DFT results

HfZrO4 (hafnium zirconium oxide) (space group Pc), O self-interstitial paired with H at an interstitial site, polar orthorhombic phase, Hf and Zr in alternate (001) planes, charge 0, spin 1/2, about C1 symmetry, nucleus: Hf with 8 O at 2.10 to 2.64 Å, 2.13 Å from the atom with the most spin by DD-PBE0 on HSE06 geometries (remark: this charge is never the stable one; the isotropic part lacks core polarization) => isotropic hyperfine coupling constant of ¹⁷⁷Hf -11.7 MHz, axial hyperfine constant b of hafnium-177 with A∥ = a + 2b 0.59 MHz
InGaZnO4 (indium gallium zinc oxide) (space group P2/m), Ir-on-Ga substitution, ordered cation arrangement, net magnetization 1 μB (q = +1), 2 μB (q = 0) by HISS + one-dimensional multiphonon theory with HSE06 coupling (remark: other routes probably dominate; depends on where the coupling is taken; such values missed their lab check badly, and real capture can be far faster) => hole trapping cross-section at 300 K, direct multiphonon mechanism, trap charge 0 before capture 1.8e-20 cm²
diamond cubic Si (space group Fd-3m), Sn on Si's site next to interstitial C, charge +1, spin 1/2, about Cs symmetry, nucleus: Si with 4 Si at 2.33 to 2.36 Å, 3.39 Å from the atom with the most spin, mean of 2 alike by r2SCAN on HSE06 geometries (remark: sensitive to the k-mesh; the isotropic part lacks core polarization) => Fermi-contact hyperfine coupling a for silicon-29 -25.9 MHz, anisotropic ²⁹Si hyperfine constant b (A∥ = a + 2b) -5.43 MHz
gaseous [InH3]2, name: indium trihydride dimer by ωB97X-D3(BJ) => ZPVE 1.071 eV, lowest harmonic vibrational frequency 170 cm^-1, maximum harmonic wavenumber ν̃_max 1915 cm^-1
wurtzite ZnO with 25% Ca on the cation sublattice, (0001) growth plane, -1% biaxial strain, one quasi-random Zn36Ca12O48 simulation cell, free of domain walls by r2SCAN+rVV10 (remark: not checked against measurements) => piezoelectric coefficient e33 1.68 C/m2, piezoelectric coefficient e31 -0.68 C/m2, piezoelectric coefficient e15 -0.51 C/m2, effective thin-film piezoelectric coefficient e31,f -1.88 C/m2
amorphous In-Ga-Zn-O (In:Ga:Zn = 1:2:1), Ga atom (bonded to 5 O at 1.82 to 1.99 Å), quenched, defect-free, sample ID 1 by DFT (r2SCAN) (remark: such values missed their lab check; a learned potential made the glass) => NQCC C_Q for Ga-71 -15.4 MHz, quadrupolar asymmetry parameter ηQ 0.69
the aqueous cleavage of the Si-N bond of Si(NH2)2-NH in the ring Si(NH2)2NH(SiH2NH)2 (a cluster model of silicon nitride) by acid hydrolysis with H3O⁺, 3 further explicit waters, etchant at 1 mol/L, an alternative to the lowest path found, associative path by r2SCAN-D4/SMD//B3LYP-D4 (remark: this method missed its lab check; ωB97M-V's Si-N barriers are far below those from measured etch rates) => ΔG‡ at 25 °C (maximum rise in G from the reactants or any prior minimum) 29.5 kJ/mol
wurtzite ZnO with 50% Mg on the cation sublattice, (0001) film, εxx = εyy = -2%, single SQS cell (Zn24Mg24O48) by r2SCAN+rVV10 (remark: not checked against measurements) => static dielectric constant perpendicular to c at fixed strain 6.52, ε∥(0) for E ∥ c at fixed strain 7.25
Al2O3(0001) (α phase, clean surface), Se atom (in HSe; bonded to H, and to Al of the surface) of reacted H2Se (split into HSe (on Al) and H (on O)), surface coverage 0.73 nm⁻² by r2SCAN+rVV10 (remark: other products may be lower) => d(Se–H) 1.47 Å, Se–Al bond length to the surface 2.35 Å, height h above the top non-H atom of the adsorbate-free slab 2.9 Å
clean (110) facet of W, reaction Hf(OtBu)4 → C16H35HfO4* + H* (by C-H scission; Hf(OtBu)4 = tetrakis(tert-butoxo)hafnium) at a full inhibitor layer of 3-hexyne (bound by hexyne → C6H9* + ½ H2; 3.4 per nm²), 1.48 nm² supercell, gas pressure 10 Pa by transition-state theory on optB88-vdW//r2SCAN+rVV10 (remark: not checked against measurements; with estimated vibrations) => Arrhenius activation energy of the reaction from the adsorbed state at 250 °C 2.64 eV, log10 of the forward rate constant from the adsorbed state (s⁻¹) at 250 °C -15.7, log10 kr (reverse reaction, kr in s⁻¹) at 250 °C 9.0, log10 of the probability of reaction per gas-surface collision at 250 °C -26.7
gas-phase reaction OCHNCO → NHCO + CO by ωB97M-V//PBE0-D3(BJ) (remark: not checked against measurements) => ΔHr(T = 298 K) -5.9 kJ/mol
gaseous Al(acac)2, name: bis(acetylacetonato)aluminium by r2SCAN-D4//ωB97X-D3(BJ) (remark: not checked against measurements; a ground state's spin is unsure) => adiabatic electron affinity Eea 1.06 eV, anion VDE 0.91 eV
CH2CHCH* → CHCHCH* + H* on N/Ti-terminated TiN(100) by rev-vdW-DF2 (remark: not checked against measurements) => ΔE_rxn (species adsorbed separately) 1.02 eV
a-In-Zn-O (cation ratio In:Zn = 2:1), O atom (neighbours Zn at 2.02 Å (which has 4 O), In at 2.09 Å (6 O), Zn at 2.09 Å (5 O), In at 2.16 Å (5 O); 2.66 Å from the defect) at interstitial H (charge 0; as H on metal; nearest metals Zn at 1.7 Å, In at 2.1 Å, Zn at 3.0 Å, Zn at 3.3 Å and In at 3.4 Å) by HSE06 on r2SCAN geometries (remark: a learned potential made the glass; the structure isn't a minimum in HSE06; this form is never the stable one in HSE06) => site-projected s spin magnetisation (PAW sphere) 0.002 electrons, atomic p spin population (PAW sphere) 0.070 electrons
AlH2Cl* → AlH2* + Cl* on Al/Co-terminated CoAl(110) by harmonic transition-state theory on RPBE//rev-vdW-DF2 => log10(k1/s⁻¹), forward step, T = 200 °C 0.6, log10(k1/s⁻¹), forward step, T = 300 °C 2.6, log10(k1/s⁻¹), forward step, T = 400 °C 4.0, log10 kb (s⁻¹ per site, unit coverages) at 300 °C 10.1, reactive sticking coefficient at 300 °C (log10) 0.0
clean GaN(10-10) surface after uptake of 6.1 F atoms/nm², reaction HF(g) → F(surface) + 1/2 H2(g), surface unit cell of 0.99 nm² by HSE06//r2SCAN+rVV10 (remark: not checked against measurements; a rebuilt layer, which a real surface needn't reach) => avg. reaction energy, zero to current coverage -0.27 eV
anatase TiO2 with 2 Gd for Ti and 1 O vacancy in 8 formula units, lowest arrangement found, stress-free, space group P1, the ideal anatase cell's axes a ≤ b, single domain at 0 K and fixed strain by DFT (LDA) (remark: the same calculation in r2SCAN+rVV10 missed its lab check; the anatase cell is probably only metastable; the anatase cell is partly reconstructed) => lowest principal static k-value 21.2, intermediate principal static relative permittivity 25.2, static relative permittivity εr (maximum principal value) 31.0
clean Cu(110) surface after uptake of 1.4 N atoms/nm², surface unit cell of 0.72 nm² by r2SCAN+rVV10 => pre-modification mean Bader charge of surface Cu that becomes bonded to 1 added N -0.01 e, mean net atomic charge (Bader) after modification, surface Cu with 1 added N neighbors 0.23 e, avg. Cu-Cu back bond length, surface before modification, intact bonds, surface Cu with 1 added N 2.484 Å, post-modification average Cu–Cu back-bond distance (unbroken bonds) at surface Cu sites with 1 added N 2.518 Å
freestanding (100)-oriented antipolar Pbca HfO2 thin film with a thickness of 6 cation layers, indices based on a 10.0 × 5.2 × 5.0 Å unit cell, bare surfaces by LDA on r2SCAN+rVV10 geometries (remark: not checked against measurements) => surface energy γ (mean of both faces) 2.17 J/m2, energy measured from that of the bulk P21/c monoclinic structure 622.0 meV per cation, bulk energy difference ΔE, parent phase minus monoclinic (P21/c) phase 28.9 meV per cation, abs(E_vac(top face) − E_vac(bottom face)) 0.00 eV
gas-phase dissociation IrMeF2⁻ → IrMeF + F⁻ by ωB97M-V//ωB97X-D3(BJ) (remark: not checked against measurements; a ground state's spin is unsure) => ΔE of dissociation at 0 K 3.43 eV
Zn adatom on a free-standing 1H-NbS2 monolayer containing a single top-layer S vacancy, at the site where it settles coming from above, 47 atoms per repeat unit of the sheet by rev-vdW-DF2 => vacuum level on the atom's side minus Fermi level 5.84 eV
free-standing h-BN monolayer with one B vacancy and one Pd adatom, at 4% biaxial tensile strain, as adsorbed, periodic sheet model with 71 atoms by r2SCAN+rVV10 => E_HOMO vs. vacuum level on the side with the atom -4.84 eV, LUMO energy relative to the vacuum level on the atom's side -4.39 eV
the reaction Al(Me-amd)(CH3)* → Al(Me-amd)* + CH3* on Co(0001), Me-amd: N,N'-dimethylacetamidinate by harmonic transition-state theory on RPBE//rev-vdW-DF2 => log10(k1/s⁻¹), forward step, T = 200 °C -13.7, log10(k1/s⁻¹), forward step, T = 300 °C -9.6, log10(k1/s⁻¹), forward step, T = 400 °C -6.7, log10 kb (s⁻¹ per site, unit coverages) at 300 °C -15.0
first transition state in the aqueous oxidation of the Si-Si bond of Si(OSiH3)2(SiH3)-SiH3 (a cluster model of silicon under its native oxide) by peracetic acid, 3 further explicit waters, etchant at 1 mol/L, multistep oxidation; at this point: Si-O forms and 3 H transfers by B3LYP-D4/C-PCM => interatomic distance r(Si-Si) for the bond to the departing group 2.353 Å, magnitude of the imaginary wavenumber 546 cm^-1, Si···O distance for the bond being formed 2.019 Å, forming bond–leaving group bond angle 85 °
amorphous In-Ga-Zn-O (In:Ga:Zn = 4:1:1), O atom (bonded to 3 In; 3.01 Å from the defect) at an O vacancy holding two H (charge +2; as one H on metal and a hydroxyl; the missing O was bonded to 4 In; nearest metals In at 2.1 Å, In at 2.2 Å, In at 2.3 Å, In at 2.7 Å and In at 3.6 Å) by DFT (r2SCAN) (remark: not checked against measurements; a learned potential made the glass; includes a lasting rearrangement of the glass; without the cell's charged background, about 0.2 eV higher per unit of positive charge; with the core hole its sign may differ) => initial-state contribution to the O 1s binding energy shift from the average over O atoms in the defect-free film 0.23 eV, O 1s binding energy shift in the initial-state approximation, relative to the same atom without the defect 0.29 eV
β-ZrF4 (100) facet, ligand transfer F* + Hhfac → hfac* + HF, which hands hfac to a top Zr atom (originally bonded to 6 F), surface unit cell of 1.54 nm² by transition-state theory on HSE06-D3(BJ)//r2SCAN+rVV10 (remark: r2SCAN+rVV10 missed its lab check on barriers; the products lie above the transition state) => log10 of the first-order rate constant in s⁻¹ for reaction of the adsorbed reactant at 150 °C 6.2, log10 of the first-order rate constant in s⁻¹ for reaction of the adsorbed reactant at 250 °C 7.4, log10 of the first-order rate constant in s⁻¹ for reaction of the adsorbed reactant at 350 °C 8.3
Si_Ti in a stack of (010)-oriented m-HfO2 between (001)-oriented TiN electrodes with an O excess of 3.7 nm⁻², in the interfacial atomic layer of the electrode at interface 1, 5 N and 1 O nearest neighbours, areal density 9.4×10¹³ cm⁻² by DFT (PBEsol) (remark: one site in one model; not checked against measurements) => ΔEf at EF = EF(electrode), w.r.t. Si and hcp-Ti 2.92 eV
a 5-atom Ti cluster on a free monolayer of MoS2, with one top S in 16 missing by r2SCAN+rVV10 (remark: this method missed its lab check; reactions weren't searched for, so a lower one may exist) => relative energy of the surface-bond-cleaving geometry versus the lowest-lying intact geometry -4.48 eV
gaseous SiF2Cl, name: chlorodifluorosilyl radical by r2SCAN-D4//ωB97X-D3(BJ) => adiabatic ionization energy (AIE) 8.69 eV
PtSi (space group Pnma), C on Si's site by LAK + defect scattering theory (remark: not checked against measurements; the crystal distorts easily, so it may depend on the cell) => isotropic average of the dilute-limit defect resistivity per at.% 20.9 μΩ cm per at.%
hydrogen interstitial (H_i) in amorphous In-Ga oxide with In:Ga = 1:1, model 6 (180 atoms/cell) by DD-PBE0 + transition-state theory with r2SCAN prefactors (remark: a learned potential made the glass; the activation energy is too high, to judge by measurements) => activation energy for defect diffusion (charge +1, 100–400 °C) 1.45 eV, log10 of the pre-exponential factor of the diffusion coefficient in cm²/s, q = +1, from 100 to 400 °C -1.1
methylated amorphous SiO2 as a model for SiOCH, with 2.8 Si–CH3 nm⁻² and 1.4 OH nm⁻², reaction [C2H3O2]* + Ru(dmpd)2 → dmpd* + [C2H3O2]Ru(dmpd) (Ru(dmpd)2 = bis(2,4-dimethylpentadienyl)ruthenium) at a full inhibitor layer of acetic acid (bound by AcOH + OH* → C2H3O2* + H2O; 0.7 per nm²), 1.45 nm² supercell, gas pressure 10 Pa by transition-state theory on rev-vdW-DF2//r2SCAN+rVV10 (remark: not checked against measurements; a higher saddle may lie on the way; a spectator ligand has slipped on or left its metal; from a constrained structure, not a true saddle; one patch of a glass that a learned potential made; the by-product is still bonded; the slab may have a lower form; with estimated vibrations) => log10 of net reaction events per site per second at 150 °C, disregarding competing reactions -37.9, log10 of net reaction events per site per second at 250 °C, disregarding competing reactions -30.8, log10 of net reaction events per site per second at 350 °C, disregarding competing reactions -26.0